Computed values

rev-vdW-DF2 run on substitutional Sn atom in the topmost atomic layer of the stepped Rh(211) surface finished: vertical position of Sn above the clean surface's outermost atoms = 0.29 angstrom, off-center displacement of Sn = 0.30 angstrom, Sn–Rh NN distance = 2.76 angstrom, Bader charge on Sn = 0.53 e, greatest distance moved by a host atom = 0.06 angstrom
rev-vdW-DF2 run on Sn in place of one Nb atom 3.3 Å below the Si-terminated NbSi2(10-12) surface (remark: metastable, as a structure with a displaced host atom lies lower) finished: vertical position of Sn above the clean surface's outermost atoms = -2.86 angstrom, off-center displacement of Sn = 0.44 angstrom, Sn–Si NN distance = 2.76 angstrom, Sn–Nb NN distance = 3.07 angstrom, Bader charge on Sn = 0.29 e, greatest distance moved by a host atom = 0.95 angstrom